Crystal & System & Functional & Remark & Result \\
\hline
aqueous-phase scission of the silicon–oxygen bond in Si(OH)$_2$F-OSi(OH)$_3$ (a molecular model for SiO$_2$) by NH$_3$ & 3 further explicit waters, etchant at 1 mol/L, associative path & ωB97M-V/SMD//B3LYP-D4 & this method missed its lab check & Gibbs energy ΔG at 25 °C of the third intermediate (an adduct) referenced to infinitely separated reactants 74.9 kJ/mol; ΔG(isolated reactants → Si–O cleavage TS4) at 25 °C 80.7 kJ/mol; G(product complex) − G(separated reactants) at 25 °C 23.9 kJ/mol \\
aqueous-phase In–P bond scission in the InP cluster model In(OH)$_2$(H$_2$O)-PH$_2$ by CH3COOH & 3 further explicit waters, etchant at 1 mol/L, a path on which the metal first binds the new group & ωB97M-V/C-PCM//B3LYP-D4 & this method missed its lab check; includes the metal's uptake of water; the metal may hold too few waters & ΔG of INT3 vs. separated reactants (bond intact, new ligand other than H2O on the metal, 25 °C) -18.0 kJ/mol; G(product complex) − G(separated reactants) at 25 °C -13.7 kJ/mol \\
the aqueous cleavage of the Si-N bond of SiF3-N(SiH3)2 (a cluster model of silicon nitride) by HF with acetic acid & 3 further explicit waters, etchant at 1 mol/L, its parts already together, associative path & ωB97M-V/C-PCM//B3LYP-D4 & this method missed its lab check & Gibbs energy ΔG at 25 °C of the third intermediate (an adduct) referenced to infinitely separated reactants -20.9 kJ/mol; relative Gibbs energy of intermediate 4 (adduct, 25 °C, separated reactants taken as zero) -7.4 kJ/mol; Gibbs free energy of the fifth transition state (Si–N bond cleavage) relative to the separated reactants at 25 °C 18.6 kJ/mol; G(product complex) − G(separated reactants) at 25 °C -26.3 kJ/mol \\
aqueous-phase scission of the silicon–oxygen bond in Si(OSiH$_3$)F$_2$-OSiH$_3$ (a molecular model for SiO$_2$) by HF & 6 further explicit waters, etchant at 1 mol/L, associative path & ωB97M-V/C-PCM//B3LYP-D4 & this method missed its lab check & Gibbs energy ΔG at 25 °C of the third intermediate (an adduct) referenced to infinitely separated reactants 37.3 kJ/mol; ΔG(isolated reactants → Si–O cleavage TS4) at 25 °C 49.1 kJ/mol; G(product complex) − G(separated reactants) at 25 °C 38.9 kJ/mol \\
aqueous-phase In–As bond scission in the InAs cluster model In(OH)$_2$(H$_2$O)-AsH$_2$ by CH3COOH & 3 further explicit waters, etchant at 1 mol/L, a path on which the metal first binds the new group & ωB97M-V/SMD//B3LYP-D4 & this method missed its lab check; includes the metal's uptake of water; the metal may hold too few waters & ΔG of INT3 vs. separated reactants (bond intact, new ligand other than H2O on the metal, 25 °C) 8.3 kJ/mol; G(product complex) − G(separated reactants) at 25 °C -2.7 kJ/mol \\
the aqueous cleavage of the Zr-O bond of Zr(OH)3-OZr(OH)3 (a cluster model of ZrO2) by H3PO4 & 3 further explicit waters, etchant at 1 mol/L, a path on which the metal first binds the new group & ωB97M-V/C-PCM//B3LYP-D4 & this method missed its lab check; includes the metal's uptake of water; the metal may hold too few waters; forms with a further bridge, which can be much lower, were left out & ΔG of INT3 vs. separated reactants (bond intact, new ligand other than H2O on the metal, 25 °C) -118.7 kJ/mol; Gibbs energy of the fourth intermediate relative to the separated reactants (with the bond whole and a new group other than water on the metal, 25 °C) -155.7 kJ/mol; Gibbs free energy of the fifth transition state (Zr–O bond cleavage) relative to the separated reactants at 25 °C -51.4 kJ/mol; G(product complex) − G(separated reactants) at 25 °C -106.7 kJ/mol \\
Si-N hydrolysis in Si(NH$_2$)$_3$-NHSiH$_3$ (SiN cluster model, aqueous, ethylenediamine-assisted) & 3 further explicit waters, etchant at 1 mol/L, associative path & ωB97M-V/SMD//B3LYP-D4 & this method missed its lab check & Gibbs energy ΔG at 25 °C of the third intermediate (an adduct) referenced to infinitely separated reactants -3.7 kJ/mol; ΔG‡ of TS4 (H transfer) measured from the separated reactants at 25 °C 65.8 kJ/mol; relative Gibbs energy of intermediate 4 (adduct, 25 °C, separated reactants taken as zero) 53.5 kJ/mol; ΔG for forming the fifth intermediate, an adduct, from the separate reactants at 25 °C 27.5 kJ/mol; Gibbs energy of the sixth activated complex (Si-N cleavage) minus the summed Gibbs energies of the isolated reactants at 25 °C 36.0 kJ/mol; G(product complex) − G(separated reactants) at 25 °C -12.7 kJ/mol \\
aqueous reaction Si(NH$_2$)(OH)$_2$-NHSiH$_3$ + OH⁻ (Si–N scission, SiN_x cluster model) & 3 further explicit waters, etchant at 1 mol/L, associative path & PBE0-D3(BJ)/SMD//B3LYP-D4 & this method missed its lab check & Gibbs energy ΔG at 25 °C of the third intermediate (an adduct) referenced to infinitely separated reactants -2.1 kJ/mol; relative Gibbs energy of intermediate 4 (adduct, 25 °C, separated reactants taken as zero) 41.6 kJ/mol; G(product complex) − G(separated reactants) at 25 °C -32.3 kJ/mol \\